First-principles data

RPBE//rev-vdW-DF2 run on splitting of SiH3SiH2* into co-products SiH3* and SiH2* on the (10-15) face of ruthenium (remark: not checked against measurements; an adsorbate has partly split) finished: reaction energy (each species adsorbed separately) = -0.58 eV
HSE06-D3(BJ)//r²SCAN+rVV10 run on amorphous TiO2 surface bearing 4.1 OH groups per nm², full inhibitor layer of aniline (bound by aniline + OH* → C6H6N* + H2O), 2.7 molecules per nm² in a 1.46 nm² surface cell (remark: r2SCAN+rVV10 missed its lab check on layers' densities and losses; one patch of a glass that a learned potential made; the full layer is unfavourable at 200 °C and 100 Pa) finished: mean reaction energy per molecule = 0.14 eV, reaction energy of putting back the most weakly held molecule = 0.08 eV
r²SCAN-D4//ωB97X-D3(BJ) run on gas-phase reaction Al(CH3CH(CH3)O)(CH3)2 + B(OH)(OSiH3)2 → Al(OB(OSiH3)2)(CH3CH(CH3)O)(CH3) + CH4, second reactant: a molecular model of boron's hydroxyl; surface modeled: silica (remark: not checked against measurements) finished: activation enthalpy at 298 K (from separated reactants, singlet path) = -28.8 kJ/mol
DD-RSH-CAM run on gallium(III) nitride (GaN), substitutional yttrium impurity at the gallium site (Y_Ga) finished: only stable charge = 0.00 e